First-principles data

HSE06 on r2SCAN geometries run on amorphous InGaZnO4 (cooled at 3 K/ps), Ga atom (bonded to 4 O; 2.32 Å from the defect) at interstitial H (charge +1; as a hydroxyl; nearest metals Ga at 2.3 Å, Zn at 2.4 Å, Zn at 2.5 Å, Ga at 2.6 Å and Zn at 3.2 Å) (remark: such values missed their lab check; a learned potential made the glass) finished: ⁷¹Ga quadrupolar coupling constant C_Q = 11.6 MHz